Simulation summary

Calculations on Immm CsO(011) on I4/mmm Ba4Sb2O(101) with r2SCAN+rVV10 with HSE06 band edges yield a valence band offset of the film with respect to the substrate of -1.41 eV and a conduction band offset of the film with respect to the substrate of 0.86 eV.
Calculations on CdTc on amorphous HfO2 with r²SCAN (remark: a learned potential made the glass) yield an electrode work function (WF) after interface cleavage of 3.913 eV and an unrelaxed work of separation of 0.732 J m-2.
Calculations on MoSi₂N₄ monolayer contacted by Mo (111) with r2SCAN+rVV10 with HSE06 band edges (remark: this method failed a lab check: a barrier's change between two contacts, against spectra) yield a barrier height ΦBn of -0.013 eV and a barrier height ΦBp of 2.39 eV.
With r2SCAN+rVV10, we obtain for CuAlS₂ (101)/Ba₄As₂O (101) an interfacial work of separation of 1.36 J m-2, a shortest interatomic distance across the interface of 1.71 Å and an interface dipole (ID) of 2.43 eV.
With r2SCAN+rVV10, we obtain for Sc₂S₃ (001)/SnTe (110) an interfacial work of separation of 0.46 J m-2, a shortest interatomic distance across the interface of 2.78 Å and an interface dipole (ID) of -0.05 eV.
With r2SCAN+rVV10, we obtain for PdSe₂ monolayer contacted by TiN (110) (remark: the sheet didn't stay whole) an unrelaxed work of separation W_sep of 2.009 J m-2, a height of the monolayer above the substrate surface of 2.223 Å, a contact work function of 3.059 eV and a vacuum level with the sheet relative to that without it of 1.670 eV.
With r2SCAN+rVV10, we obtain for tetragonal BaTiO₃ (110) (distorted by relaxation)/IrO₂ (100) (remark: this method missed its lab check) a clamped-ion relative permittivity of the film in the thickness direction of 5.63.
With r2SCAN+rVV10 with HSE06 band edges, we obtain for La₃TaO₇ (001) covered by Hf₃Te₂ (001) (remark: this method failed a lab check: a barrier's change between two metals on one substrate) a barrier height ΦBn of 3.76 eV and a barrier height ΦBp of 1.17 eV.
With r2SCAN+rVV10, we obtain for BiOI (001)/HfSiO₄ (110) an interfacial work of separation of 0.20 J m-2, a shortest interatomic distance across the interface of 3.25 Å and an interface dipole (ID) of 0.01 eV.
With a dielectric-dependent hybrid+SOC, we obtain for the KTaO₃/KSbO₃ heterojunction, (001) orientation, at the in-plane lattice constant of SrTiO₃ a valence band offset of the first layer with respect to the second layer of 0.160 eV, a calculated Eg(first layer) of 3.854 eV and a calculated Eg(second layer) of 1.436 eV.
With r2SCAN+rVV10 with HSE06 band edges, we obtain for a triclinic HfZrO₄ (001) [baddeleyite (001)]/cubic C (100) heterostructure a valence band offset of the film with respect to the substrate of -3.19 eV and a conduction band offset of the film with respect to the substrate of -3.13 eV.
Calculations on the interface between Tl and CdTe (001) with r2SCAN with HSE06 band edges (remark: this method failed a lab check: a barrier's change between two contacts on one III–V crystal; this method failed a lab check: a barrier's change between two nitrides or other such compounds on Si or Ge) yield a barrier height ΦBn of 0.16 eV and a barrier height ΦBp of 1.09 eV.
With r2SCAN+rVV10, we obtain for BaNb₄O₆ (100)/MoP (101̄1) an interfacial work of separation of 3.27 J m-2, a shortest interatomic distance across the interface of 2.28 Å and a work function of the film minus that of the substrate of -1.06 eV.
With HSE, we obtain for O dopant on the interfacial P site of the TiN(001)/InP(001) contact (2D concentration of 1.43×10¹⁴ atoms per cm²) (remark: a nearly equal site gives another shift; the Fermi level reaches a band edge; a coarse k-mesh; this method puts another site lower; a lone dopant may differ; an idealized interface; the same calculation in r2SCAN failed its lab check on Si and Ge) a change in n-type Schottky barrier height (doped − undoped) of -0.01 eV.
Calculations on interfacial Ge_Si in the C49-TiSi₂(021)/Si(110) contact (2D concentration of 1.19×10¹⁴ atoms per cm²) with HSE (remark: the contact is strongly strained; an idealized interface; the same calculation in r2SCAN failed its lab check) yield an interfacial segregation energy (Si bulk reference) of -0.15 eV, an impurity segregation energy at the interface with respect to the C49-TiSi₂ bulk of -0.37 eV and a partitioning energy of the impurity between C49-TiSi₂ and Si, referenced to bulk Si of 0.22 eV.
Calculations on MgPd (110)/AgGaS₂ (110) with r2SCAN+rVV10 (remark: this method failed a lab check: work of separation) yield an interfacial work of separation of 1.36 J m-2.
Calculations on a-HfSiO₄ with a crystalline PtW overlayer, with 4.5 interfacial O atoms per nm² with r2SCAN with HSE06 band edges (remark: a learned potential made the glass; doubtful) yield a barrier height ΦBp of 3.651 eV.
With r2SCAN with HSE06 band edges, we obtain for the interface between TiSi and Si (110), with interfacial H (remark: this method failed its lab check) a barrier height ΦBn of 0.45 eV and a barrier height ΦBp of 0.67 eV.
Calculations on Cr₂AlC (0001)/ScAl₃ (111) with r2SCAN+rVV10 yield an interfacial work of separation of 4.73 J m-2, a shortest interatomic distance across the interface of 2.64 Å and a work function of the film minus that of the substrate of 0.32 eV.
Calculations on Fm-3m PrH2(110) on Fd-3m La2Hf2O7(110) with r2SCAN+rVV10 (remark: this method failed a lab check: work of separation) yield an interfacial work of separation of 1.32 J m-2.
With r2SCAN+rVV10 with HSE06 band edges, we obtain for Ba₄Ta₂O₉ (0001) covered by LaB₆ (111) (remark: this method failed a lab check: a barrier's change between two metals on one substrate) a barrier height ΦBn of 2.17 eV and a barrier height ΦBp of 3.43 eV.
Calculations on monolayer PdSe2 on W(110) with r2SCAN+rVV10 (remark: the sheet didn't stay whole) yield an unrelaxed work of separation W_sep of 4.956 J m-2, a height of the monolayer above the substrate surface of 2.04 Å, a contact work function of 5.034 eV and a vacuum level with the sheet relative to that without it of 0.302 eV.
With r²SCAN, we obtain for Gd on 4H-SiC(0001) an interface energy per unit area of 0.63 J m-2.
Calculations on amorphous Si0.7La0.3O1.85 on 4H-SiC with r²SCAN (remark: a learned potential made the glass) yield an insulator mass density ρ of 3.564 g/cm^3 and an optical permittivity of the dielectric of 2.716.
Calculations on Re(0001) on BaF2(111) (fluorite structure) with r2SCAN+rVV10 (remark: this method failed a lab check: a work of adhesion's change between two substrates) yield an interfacial work of separation of 0.64 J m-2, a work of adhesion (capped at twice the metal surface energy) of 0.64 J m-2 and an angle of contact of 143 degrees.
With r2SCAN+rVV10, we obtain for Ni₃P (100)/ScN (100) (remark: this method failed a lab check: work of separation) an interfacial work of separation of 2.37 J m-2.
With r2SCAN+rVV10 with dielectric-dependent hybrid r2SCAN band edges, we obtain for an InAs (110)/CuInSe₂ (110) heterostructure a valence band offset of the film with respect to the substrate of 0.28 eV.
With r2SCAN+rVV10 with dielectric-dependent hybrid r2SCAN band edges, we obtain for a GaAs (110)/InGaAs₂ (112) [zincblende (110)] heterostructure, lattice match 2 (remark: not checked against measurements) a valence band offset of the film with respect to the substrate of -0.13 eV and a conduction band offset of the film with respect to the substrate of 0.63 eV.
Calculations on a ScVO₄ (101)/Li₂AgSb (110) heterostructure with r2SCAN+rVV10 with HSE06 band edges yield a valence band offset of the film with respect to the substrate of -4.31 eV and a conduction band offset of the film with respect to the substrate of -0.84 eV.
With r2SCAN+rVV10, we obtain for Rh(111) on Mo2C(101) (ζ-Fe2N structure) an interfacial spacing d of 1.88 Å.
With a dielectric-dependent hybrid+SOC, we obtain for β-In0.5Ga1.5O3/β-Al0.25In0.25Ga1.5O3 on β-In0.5Ga1.5O3(001) (remark: this method failed a lab check: barrier for holes) a valence band offset of the first layer with respect to the second layer of 0.008 eV.
Calculations on the interface between VB and CdTe (001) with r²SCAN yield an interface energy per unit area of 2.40 J m-2.